Simulation summary

- Si-N hydrolysis step in acidic wet etching of SiCN (modeled by the SiF₃-N(CH₃)SiH₃ cluster) with aqueous H₃O⁺, 3 additional explicit water molecules, 1 M etchant, associative mechanism: ωB97M-V/SMD//B3LYP-D4 (remark: this method missed its lab check; ωB97M-V's Si-N barriers are far below those from measured etch rates) gas-phase electronic part of the Gibbs energy barrier at 25 °C 21.6 kJ/mol, continuum solvation part of the Gibbs energy barrier at 25 °C -30.0 kJ/mol, zero-point part of the Gibbs energy barrier at 25 °C 8.7 kJ/mol, thermal enthalpy part of the Gibbs energy barrier at 25 °C -6.1 kJ/mol, entropic (-TΔS) part of the Gibbs energy barrier at 25 °C 67.8 kJ/mol
- Si–C bond-breaking reaction of SiF₃-C(SiH₃)₃ (a cluster modeling SiC or SiCO) with HF₂⁻ in water, 3 additional explicit water molecules, 1 M etchant, associative mechanism: ωB97M-V/SMD//B3LYP-D4 (remark: this method missed its lab check; rough, as its top isn't a saddle) gas-phase electronic part of the Gibbs energy barrier at 25 °C 184.0 kJ/mol, continuum solvation part of the Gibbs energy barrier at 25 °C -94.5 kJ/mol, zero-point part of the Gibbs energy barrier at 25 °C -5.7 kJ/mol, thermal enthalpy part of the Gibbs energy barrier at 25 °C -0.1 kJ/mol, entropic (-TΔS) part of the Gibbs energy barrier at 25 °C -1.9 kJ/mol